First-principles data

Task: estimate the r²SCAN result for Cl substituting for Cu at the Σ5 (210)[001] symmetric tilt grain boundary in fcc Cu (one Cl atom per 0.14 nm² of boundary, pulled along its normal at 0 K with the lateral lattice held, 30-site bicrystal 3.6 Å across at its narrowest with boundaries 12 Å apart) (remark: not checked against measurements; the boundary with Cl gave way in part first, so it may depend much on the loading steps).
Answer: relative change in ideal tensile strength σ$_{max}$ from the clean-boundary value -48.3 %